Q: What does PET-OMat-S (machine-learned potential) give for Cr5Cu (Cmmm)?
A: The atomic volume is 11.9 Å3/atom.

Task: estimate the MACE-MPA-0 (machine-learned potential) result for PbB₂SnO₆ (R3̄) (remark: without LO-TO splitting).
Answer: top zone-centre optical mode 1156 cm-1

Task: estimate the PET-OMat-S (machine-learned potential) result for ZnAlAsTe (R3m).
Answer: compression modulus 53 GPa

Q: What does hybrid DFT (HSE06) give for Mo6AgNi (Pm-3)?
A: The minimum optical phonon frequency ω_min at the Γ point (imaginary modes negative) is 124.2 cm-1.

Q: What does hybrid DFT (HSE06) give for ordered HgSe₀.₅Te₀.₅ (R3m) (+3% biaxial strain in the (11-20) plane)?
A: The theoretical Eg is 0.00 eV.

Q: What does DFT (r2SCAN) give for Ti₂CuPdAl₂ (C2/m)?
A: The magnetization M is 0.43 Bohr magnetons per atom.

Task: estimate the DFT (LDA) result for Ru₂AlNi (Pmm2) (remark: doubtful: it includes the strain energy of another functional's geometry).
Answer: E_form -0.20 eV atom⁻¹

Task: estimate the hybrid DFT (HSE06) result for Al₄N₃Sb (P3m1) (at 3 GPa).
Answer: minimum optical phonon frequency ω_min at the Γ point (imaginary modes negative) 24.03 cm-1

Q: What does DFT (r2SCAN) give for CdPb₃S₃Se (Pmmm)?
A: The theoretical minimum direct energy gap is 0.491 eV.

Task: estimate the PET-OMAD-S (machine-learned potential) result for Ca₄MgTe₅ (R3̄m).
Answer: Voigt–Reuss–Hill shear modulus 25.83 GPa, Hill Young's modulus EH 63.76 GPa, C11 70.76 GPa, C12 20.77 GPa, C13 26.86 GPa and C33 69.58 GPa

Q: What does HSE12s give for RuRh2 (Immm)?
A: The theoretical Eg is 0.00 eV.

Q: What does DFT (PBEsol) give for TaS (tantalum monosulfide) (R3̄m)?
A: The atomic volume is 15.2 Å3/atom.